B2GP-PLYP-D3(BJ)//ωB97X-D3(BJ) run on gas-phase dissociation In(OH)(Me-amd)2 → In(OH)(Me-amd) + Me-amd, Me-amd: N,N'-dimethylacetamidinato (remark: not checked against measurements) finished: ΔE_diss(0 K) = 3.44 eV
PBE0-D3(BJ)//ωB97X-D3(BJ) run on the gas-phase dissociation Pt(CO)2(NCMe) → Pt(CO)(NCMe) + CO, NCMe: acetonitrile (remark: not checked against measurements) finished: ΔE_diss(0 K) = 0.88 eV
CCSD(T)//ωB97X-D3(BJ) run on the gas-phase dissociation Y(NMe2)2(OH) → Y(NMe2)2 + OH (remark: not checked against measurements) finished: ΔE_diss(0 K) = 5.41 eV
CCSD(T)//ωB97X-D3(BJ) run on gas-phase dissociation VCpF → VF + Cp (remark: not checked against measurements) finished: ΔE_diss(0 K) = 4.86 eV
r2SCAN-D4//ωB97X-D3(BJ) run on the gas-phase dissociation BH(tBu)2 → BH(tBu) + tBu (remark: not checked against measurements) finished: ΔE_diss(0 K) = 3.55 eV
B2GP-PLYP-D3(BJ)//ωB97X-D3(BJ) run on gas-phase dissociation CoCp(py) → CoCp + pyridine, py: pyridine (remark: not checked against measurements) finished: ΔE_diss(0 K) = 1.59 eV
ωB97M-V//ωB97X-D3(BJ) run on reaction Cr(C2H4)(CO)4(g) → Cr(CO)4(g) + C2H4(g) (remark: not checked against measurements) finished: ΔE_diss(0 K) = 1.33 eV
PBE0-D3(BJ)//ωB97X-D3(BJ) run on the gas-phase dissociation AsMe2(OSiMe3) → AsMe2 + OSiMe3 (remark: not checked against measurements) finished: ΔE_diss(0 K) = 3.60 eV
PBE0-D3(BJ)//ωB97X-D3(BJ) run on gas-phase dissociation Hf(NMe2)3(NSi2H6) → Hf(NMe2)3 + NSi2H6 (remark: not checked against measurements) finished: ΔE_diss(0 K) = 5.01 eV
CCSD(T)//ωB97X-D3(BJ) run on gas-phase dissociation Si(nPr)(OMe)3 → Si(OMe)3 + nPr (remark: not checked against measurements) finished: ΔE_diss(0 K) = 4.04 eV
PBE0-D3(BJ)//ωB97X-D3(BJ) run on the gas-phase dissociation Pd(OH)(Me-amd) → Pd(OH) + Me-amd, Me-amd: N,N'-dimethylacetamidinato (remark: not checked against measurements) finished: ΔE_diss(0 K) = 2.71 eV
PBE0-D3(BJ)//ωB97X-D3(BJ) run on gas-phase dissociation Ta(CH2SiMe3)Cl4 → TaCl4 + CH2SiMe3 (remark: not checked against measurements) finished: ΔE_diss(0 K) = 2.59 eV
ωB97M-V//ωB97X-D3(BJ) run on gas-phase dissociation CoCp(CO)(NCMe) → CoCp(CO) + MeCN, NCMe: acetonitrile (remark: not checked against measurements; a ground state's spin is unsure) finished: ΔE_diss(0 K) = 0.36 eV
r2SCAN-D4//ωB97X-D3(BJ) run on gas-phase dissociation MnCp(CO)(PF3) → MnCp(CO) + PF3 (remark: not checked against measurements; a ground state's spin is unsure) finished: ΔE_diss(0 K) = 1.38 eV
r2SCAN-D4//ωB97X-D3(BJ) run on gas-phase dissociation Hf(NMe2)3(SMe) → Hf(NMe2)2(SMe) + NMe2 (remark: not checked against measurements) finished: ΔE_diss(0 K) = 3.94 eV
PBE0-D3(BJ)//ωB97X-D3(BJ) run on the gas-phase dissociation CrCp(CO)2(NO) → CrCp(CO)(NO) + CO (remark: not checked against measurements; the double hybrid and the other functionals disagree) finished: ΔE_diss(0 K) = 1.49 eV
ωB97M-V//ωB97X-D3(BJ) run on gas-phase dissociation MnCp(CO)(SMe2) → Mn(CO)(SMe2) + Cp (remark: not checked against measurements; spin-contaminated) finished: ΔE_diss(0 K) = 3.78 eV
PBE0-D3(BJ)//ωB97X-D3(BJ) run on the gas-phase dissociation AsH2(NiPr2) → AsH2 + NiPr2 (remark: not checked against measurements) finished: ΔE_diss(0 K) = 2.08 eV
r2SCAN-D4//ωB97X-D3(BJ) run on the gas-phase dissociation CoCp(CO)(OH2) → CoCp(OH2) + CO (remark: not checked against measurements; a ground state's spin is unsure) finished: ΔE_diss(0 K) = 1.94 eV
CCSD(T)//ωB97X-D3(BJ) run on gas-phase dissociation LaEt2(OH) → LaEt(OH) + C2H5 (remark: not checked against measurements) finished: ΔE_diss(0 K) = 2.52 eV
r2SCAN-D4//ωB97X-D3(BJ) run on gas-phase dissociation VO(OEt)3 → VO(OEt)2 + OEt (remark: not checked against measurements; a structure keeps a stray imaginary mode) finished: ΔE_diss(0 K) = 3.77 eV
B2GP-PLYP-D3(BJ)//ωB97X-D3(BJ) run on gas-phase dissociation Co(EtCp)(OH) → Co(EtCp) + OH (remark: not checked against measurements) finished: ΔE_diss(0 K) = 3.94 eV
r2SCAN-D4//ωB97X-D3(BJ) run on the gas-phase dissociation CrO2(NMe2)2 → CrO2(NMe2) + NMe2 (remark: not checked against measurements; the double hybrid and the other functionals disagree) finished: ΔE_diss(0 K) = 2.57 eV
CCSD(T)//ωB97X-D3(BJ) run on gas-phase dissociation Ta(vinyl)F4 → TaF4 + C2H3 (remark: not checked against measurements) finished: ΔE_diss(0 K) = 3.39 eV
B2GP-PLYP-D3(BJ)//ωB97X-D3(BJ) run on gas-phase dissociation Co(CO)(NO)(py) → Co(CO)(py) + NO, py: pyridine (remark: not checked against measurements; spin-contaminated; an electronic state is unsure) finished: ΔE_diss(0 K) = 1.47 eV
r2SCAN-D4//ωB97X-D3(BJ) run on gas-phase dissociation NbCl4(OSiMe3) → NbCl4 + OSiMe3 (remark: not checked against measurements) finished: ΔE_diss(0 K) = 4.07 eV
ωB97M-V//ωB97X-D3(BJ) run on the gas-phase dissociation Hf(NMe2)3(O2CH) → Hf(NMe2)2(O2CH) + NMe2 (remark: not checked against measurements) finished: ΔE_diss(0 K) = 4.22 eV
CCSD(T)//ωB97X-D3(BJ) run on the gas-phase dissociation NbF2Cl3 → NbFCl3 + F (remark: not checked against measurements; some of this molecule's thresholds have a large triples correction) finished: ΔE_diss(0 K) = 4.78 eV
r2SCAN-D4//ωB97X-D3(BJ) run on gas-phase dissociation WO2(NEt2)2 → WO2(NEt2) + NEt2 (remark: not checked against measurements) finished: ΔE_diss(0 K) = 3.72 eV
PBE0-D3(BJ)//ωB97X-D3(BJ) run on gas-phase dissociation PtCl2(tmeda) → PtCl(tmeda) + Cl, tmeda: tetramethylethylenediamine (remark: not checked against measurements) finished: ΔE_diss(0 K) = 4.04 eV
PBE0-D3(BJ)//ωB97X-D3(BJ) run on dissociation of bis(trimethylsilyl)amide from PCl2(hmds) in the gas phase, hmds: bis(trimethylsilyl)amido (remark: not checked against measurements) finished: ΔE_diss(0 K) = 3.55 eV
r2SCAN-D4//ωB97X-D3(BJ) run on the gas-phase dissociation Te(NH2)(NHtBu) → Te(NH2) + NHtBu (remark: not checked against measurements) finished: ΔE_diss(0 K) = 1.93 eV